DFT results

* B1 Ni2(101) slab in #140, film 6.5 angstroms in thickness: PBE electron work function 4.8 eV
* Ge3 Pb1(11-20) slab in #156, film 6.3 angstroms in thickness: r2SCAN electron work function 4.9 eV
* Ag1 Cd1(11-20) slab in #187, film 7.5 angstroms in thickness: PBE+D3 electron work function 4.0 eV
* Nb1 S1 Te1 in #160, ultrathin sheet, thickness of 3 layers: PBE (remark: doubtful) electron work function 5.0 eV
* ordered NiGe0.5Si0.5(010) slab in #26, film 5.7 angstroms in thickness: PBEsol electron work function 4.5 eV
* Ta2NbGe4Si2 in C222, (001) surface, 6.7 Å film: PBEsol electron work function 4.3 eV
* LiSc in P4/nmm, (100) surface, 6.4 Å film: PBEsol electron work function 3.0 eV
* alpha-NiS in P63/mmc, (10-10) surface, 14.9 Å film: r2SCAN electron work function 5.5 eV